Computed values

BaEuI2F2 in P4mm; r²SCAN+U; Weiss temperature -1.4 K